Within r²SCAN, Sn₆Nb₆Y (space group P6/mmm) is found to have a net transport spin polarization along the majority-spin direction of 0.0 %, a smallest unscreened plasma frequency for any polarisation direction of 1.89 eV, a maximum plasma frequency over all directions of 2.30 eV, a resistivity × mean free path (ρλ) of 51.6 10⁻¹⁶ Ω m², a product of bulk resistivity and mean free path along the most favourable axis of 46.5 10⁻¹⁶ Ω m² and a resistivity times electron mean free path along the axis where the product is largest of 65.8 10⁻¹⁶ Ω m².